First-principles data

| crystal | symmetry | system | theory | remark | surface formation energy [J/m2] |
|---|---|---|---|---|---|
| (110) orthorhombic ordered Zr0.5Ti0.5Si2 surface | F222, orthorhombic | 6.4 Å thick film | DFT (r2SCAN) | doubtful: it includes the strain energy of another functional's geometry | 2.04 |
| (100) orthorhombic RhCo surface | Pmmn, orthorhombic | 5.2 Å thick film | DFT-LDA | - | 3.05 |
| InAlSe3 | R3c | (11-20) surface, 6.6 Å film | PW91 | doubtful: it includes the strain energy of another functional's geometry | 0.29 |
| InGa2N3 | Cmc21 | (100) surface, 10.0 Å film | DFT (PBE) | - | 1.51 |